Simulation summary

At the r²SCAN+rVV10 level, the etch step NF3(g) → F (on 1 Si) + NF2 (on 1 Si) (NF3 breaking its N-F bond) on unpassivated Si(111)-2×2 with adatoms and rest atoms (in-plane supercell area: 1.54 nm2) (remark: not checked against measurements) shows an adsorption energy E_ads prior to reaction, with negative values for exothermic adsorption of -0.22 eV and an E(product) − E(separated reactants) of -5.01 eV.

At the HSE06 on r²SCAN geometries level, an In atom (bonded to 6 O; 3.98 Å from the defect) at an O vacancy with one H 4.2 Å away (charge -1; as H on metal; the missing O was bonded to 2 In and 2 Ga; the metals nearest to the vacant site are In at 1.6 Å, Zn at 1.8 Å, Ga at 1.9 Å, Ga at 3.1 Å and Ga at 3.6 Å) in amorphous indium gallium zinc oxide with an atomic ratio of In:Ga:Zn = 2:3:1 (remark: such values missed their lab check, which had only other elements; a learned potential made the glass; it may ionize in a larger cell; metals trap two of the electrons, and in HSE06 such forms are almost never as stable as charge +1) shows a ¹¹⁵In C_Q of -256 MHz.

At the HSE06 level, Ar migration by the interstitial mechanism in anatase TiO2 [I41/amd] (path: the lowest for long-range travel, charge 0) (remark: not checked against measurements) shows an E_m of 0.56 eV.

According to r²SCAN, the CsCl-type IrAl(110) / 4 atomic planes of bcc Ta(110) / CsCl-type IrAl(110) junction (stack listed bottom to top, 4:6:4 surface unit cells, maximum strain 3.1%, twist between close-packed rows of successive crystals 16° then 16°) (remark: this method missed its lab check; an idealized interface) has a work of adhesion (between the lower IrAl and the Ta) of 4.36 J/m².

At the r²SCAN+rVV10 level, a gain peak (mostly the symmetric C-H stretch of CH3 bonded to C) in the infrared difference spectrum (after less before, reacting groups only, field normal to the surface, 20 cm-1 line width) of the step Pt(MeCp)Me3 → Pt(MeCp)Me2* + Me* on Ru(0001) with 0.25 ML of O in hcp hollows, (2×2) (slab model with a cell area of 1.0 nm²) (remark: such values missed their lab check in r2SCAN+rVV10; the product may have lower forms) shows a harmonic frequency ω of 3017 cm^-1.

According to HSE06-D3(BJ)//r²SCAN+rVV10, the etch step (*Ge)2GeCl2 → the surface without it + GeCl2(g) (GeCl2 leaving; once the site has reacted with 1 HCl) on germanium (100) surface in the 2×1 reconstruction with one hydrogen atom at each end of every dimer (lateral cell size: 1.28 nm²) (remark: not checked against measurements) has a ΔE (adsorbed products, before desorption) of 2.06 eV.

According to HSE06, the complex formed by a C-on-Si substitution and a Ge monovacancy in zinc-blende Si0.5Ge0.5 [F-43m, cubic] (ordered compound, not a random alloy, M_tot(q = -1) = 1 μB, M_tot(q = -2) = 0 μB) (remark: the same atoms are lower as another defect) has a (-1/-2) CTL above the VBM of 0.85 eV and a (-1/-2) CTL below the CBM of 0.24 eV.

According to LAK on r²SCAN geometries, a Zn atom (bonded to 4 O; 3.27 Å from the defect) at an O vacancy holding one H (charge +1; as H on metal; the missing O was bonded to 1 In and 2 Zn; nearest metals Zn at 1.9 Å, Zn at 2.0 Å, In at 2.3 Å, Zn at 2.8 Å and Zn at 3.1 Å) in amorphous In-Ga-Zn oxide (In:Ga:Zn = 5:1:6) (remark: such values missed their lab check; a learned potential made the glass; includes a lasting rearrangement of the glass) has a ⁶⁷Zn NMR quadrupolar coupling parameter C_Q of 26.6 MHz.